Crystal & Space group & Theory & Result \\
\hline
triclinic GaAsO$_3$ & P-1 & HSE06 & calculated bandgap 4.9 eV \\
rutile tin(IV) oxide & P4$_2$/mnm & G0W0@r2SCAN (with r2SCAN's spin-orbit coupling added) & calculated smallest direct gap from G0W0 with spin-orbit coupling 3.41 eV; lowest direct bandgap relative to the fundamental bandgap (one-shot GW with spin-orbit interaction) 0.00 eV \\